Ni3GeS2Se2 in C2, Cu substituting for Ni (site 2 of 2), 1 in 12
functional: PBEsol
substitution energy: 0.15 eV

Pt2Pd3Zn2, (100)-oriented film, slab thickness of about 13 Å, indexed in the ordered cell, Pd atoms nearest the surface replaced with Ni
functional: vdW-DF-cx
E_vac − E_F: 4.27 eV

CsRbMnI6 in F-43m
functional: r2SCAN+rVV10
largest local spin magnetic moment μ_spin: 3.682 Bohr magnetons

Ti2CrCo in Fm-3m, No. 225, Nb dopant on a Ti site (NbTi), 1/16 substitution
functional: r²SCAN
remark: doubtful
substitution energy: 0.20 eV

ordered Ge0.2Si0.8 in I4_1/a, No. 88, P dopant on a Ge site (PGe), 1/8 substitution
functional: r²SCAN
substitution energy: 0.37 eV

Ca2PbI6 in P-31m, No. 162, neutral H interstitial defect (H_i), cell size N_atoms = 27
functional: r2SCAN+rVV10
total spin moment per cell: 1 Bohr magnetons
largest local spin magnetic moment μ_spin: 0.496 Bohr magnetons

CaSc2Pd2 in P4/mbm, No. 127, neutral H interstitial defect (H_i), cell size N_atoms = 30
functional: mBEEF
density of states within about 0.4 eV of the Fermi energy: 0.745 states/eV per atom

Ag6Cu in R-3m, No. 166, (11-20) surface plane, film thickness 5.7 Å
functional: r²SCAN
avg. NN distance r_NN: 2.692 Å
vertical distance between the film's topmost and bottommost nuclei: 4.212 Å
closest atom–atom distance: 2.431 Å